OH-terminated α-cristobalite SiO₂(101) with 4.9 single Si-OH groups per nm², band of the torsion of OH bonded to Si (mixed with the rock of CH3 bonded to N; the highest in wavenumber of 3 such; one mode per cell) at the reacting site after the step O-H* + SiMe2(NMe2)2 → O-SiMe(NMe2)2* + CH4, slab model with a cell area of 1.6 nm² by r²SCAN+rVV10 (remark: not checked against measurements; the product may have lower forms) => infrared intensity (per cell, field normal to the surface) 0.1 km/mol
2×1-reconstructed (100) face of silicon with each row consisting of identically oriented NH₂–Si–Si–H dimers, band of the symmetric N-H stretch of NH2 bonded to Si (the lower in wavenumber of 2 such; one mode per cell) at the reacting site after the step N-H* + MoO2Cl2 → N-MoO2Cl* + HCl, slab model with a cell area of 1.2 nm² by DFT-PBEsol (remark: not checked against measurements; the product may have lower forms; rough, from few k-points) => infrared intensity (per cell, summed over both in-plane directions) 25 km/mol
(0001)-oriented β-Si₃N₄ with 6.0 NH₂ and 6.0 NH surface species per nm², band of the Si-N stretch of NH2 bonded to Si (mixed with the motion of the slab's own bonds; one mode per cell) at the reacting site before the step N-H* + SiH2I2 → N-SiH2I* + HI, slab model with a cell area of 1.5 nm² by DFT-PBEsol (remark: not checked against measurements) => infrared intensity (per cell, field normal to the surface) 13 km/mol